First-principles data

Crystal	Symmetry	Case	Method	Share of the lattice thermal conductivity that is tunnelling between modes at 300 K by the Boltzmann equation in r2SCAN, with one element's mass changed [%]	Share of the heat-carrying phonons' scattering that is by four-phonon collisions at 300 K by the Boltzmann equation in r2SCAN, with one element's mass changed [%]	Free path beyond which half of the heat is carried at 300 K by the Boltzmann equation in r2SCAN, with one element's mass changed [nm]	Lattice thermal conductivity along a at 300 K by the Boltzmann equation in r2SCAN, with one element's mass changed [W/(m K)]	Lattice thermal conductivity along b at 300 K by the Boltzmann equation in r2SCAN, with one element's mass changed [W/(m K)]	Lattice thermal conductivity along c at 300 K by the Boltzmann equation in r2SCAN, with one element's mass changed [W/(m K)]
HgBe3Te4	P-43m, no. 215	temperature: 300, mass of: Hg, mass: 112.4	Boltzmann equation in r2SCAN, with Hg's mass set to 112.4	1.24	13.1	83.2	8.18	8.18	8.18
SrMo2O4(PO4)2	P21/c	temperature: 300, mass of: Sr, mass: 137.3	Boltzmann equation in r2SCAN, with Sr's mass set to 137.3	18.98	10.4	6.3	2.56	1.27	1.46
spinel MgRh2O4	Fd-3m	temperature: 300, mass of: Mg, mass: 112.4	Boltzmann equation in r2SCAN, with Mg's mass set to 112.4	1.00	4.0	118.7	40.51	40.51	40.51
ordered Mg0.75Cd0.25O	Pmn21, no. 31	temperature: 300, mass of: Cd, mass: 24.3	Boltzmann equation in r2SCAN+rVV10, with Cd's mass set to 24.3	1.26	6.7	55.1	35.92	34.40	45.85
double perovskite Ba2ScNbO6	Fm-3m, no. 225	temperature: 300, mass of: Nb, mass: 183.8	Boltzmann equation in r2SCAN, with Nb's mass set to 183.8	6.15	8.5	18.1	6.80	6.80	6.80
ordered Mg0.25Hg0.25Cd0.5S	I-42m, no. 121	temperature: 300, mass of: S, mass: 79.0	Boltzmann equation in r2SCAN+rVV10, with S's mass set to 79	6.13	28.4	45.9	1.93	1.93	1.70
ordered Cd0.8Zn0.2Se	R3m, no. 160	temperature: 300, mass of: Se, mass: 32.1	Boltzmann equation in r2SCAN, with Se's mass set to 32.1	2.00	31.8	127.2	6.09	6.09	5.35
Be4Te3Se	P-43m	temperature: 300, mass of: Be, mass: 1.0	Boltzmann equation in r2SCAN+rVV10, with Be's mass set to 1	0.00	2.0	293.1	67.75	67.75	67.75
BeB2C2	Pmmn, no. 59	temperature: 300, mass of: Be, mass: 24.0	Boltzmann equation in r2SCAN, with Be's mass set to 24	1.00	4.0	45.1	73.80	33.03	62.90
MgZnTe2	P-4m2	temperature: 300, mass of: Mg, mass: 9.0	Boltzmann equation in r2SCAN+rVV10, with Mg's mass set to 9	0.47	18.2	168.9	11.68	11.68	10.15
chalcopyrite zinc silicon diarsenide	I-42d, no. 122	temperature: 300, mass of: Si, mass: 65.4	Boltzmann equation in r2SCAN, with Si's mass set to 65.4	0.87	7.6	247.4	21.96	21.96	21.83
BaSrMgSb2	Cmc21	temperature: 300, mass of: Sb, mass: 74.9	Boltzmann equation in r2SCAN+rVV10, with Sb's mass set to 74.9	4.38	6.9	25.5	2.49	1.45	1.80
NaGaGe2O6 clinopyroxene	-	temperature: 300, mass of: Ge, mass: 28.1	Boltzmann equation in r2SCAN, with Ge's mass set to 28.1	16.78	13.9	16.0	3.13	3.43	4.54
Sc2TiO5	Cmcm	temperature: 300, mass of: Sc, mass: 175.0	Boltzmann equation in r2SCAN, with Sc's mass set to 175	5.06	5.7	55.4	8.86	6.31	9.02
chalcopyrite MgSnAs2	I-42d	temperature: 300, grain: 20, mass of: As, mass: 121.8	Boltzmann equation in r2SCAN+rVV10, with As's mass set to 121.8	0.80	12.9	386.6	13.35	13.35	14.36
BaGa2SiS6	P1, no. 1	temperature: 300, grain: 20, mass of: Ba, mass: 20.0	Boltzmann equation in r2SCAN, with Ba's mass set to 20	7.93	8.5	15.9	1.77	1.79	1.79
CaWO4	I41/a	temperature: 300, mass of: W, mass: 32.1	Boltzmann equation in r2SCAN, with W's mass set to 32.1	13.43	6.8	7.8	4.07	4.07	3.71
CuCdGaS3	Cm, no. 8	temperature: 300, mass of: Cd, mass: 69.7	Boltzmann equation in r2SCAN, with Cd's mass set to 69.7	1.81	17.7	116.6	6.14	7.75	6.03
Mg4ZnS5	R3m	temperature: 300, mass of: Zn, mass: 46.7	Boltzmann equation in r2SCAN+rVV10, with Zn's mass set to 46.7	1.11	11.0	60.5	22.74	22.74	15.44
Cu2BeSnTe4	I-4, no. 82	temperature: 300, mass of: Be, mass: 65.4	Boltzmann equation in r2SCAN+rVV10, with Be's mass set to 65.4	0.83	13.6	118.3	9.65	9.65	8.41
Na2ZrS3	C2/m, no. 12	temperature: 300, mass of: Na, mass: 39.1	Boltzmann equation in r2SCAN, with Na's mass set to 39.1	12.00	13.0	22.3	2.53	2.14	1.68
RhSnS	P21/c, no. 14	temperature: 300, mass of: S, mass: 75.0	Boltzmann equation in r2SCAN, with S's mass set to 75	0.99	3.0	74.0	11.83	11.89	11.76